DFT results

formula  symmetry  functional  calculated direct band gap [eV]  observed
tetragonal Cs₃In₄Ga₅ intermetallic  I4̄m2  HSE06  0.60  -
Cs5CuI4  P4/m  HSE06  2.32  -
zincblende LiF  -  HSE06  10.11  LiF (Fm-3m): band gap = 13.6 eV (direct, at zone centre)
orthorhombic K₂Pt₃Te₄ (potassium platinum telluride)  Fmmm  HSE06  1.43  -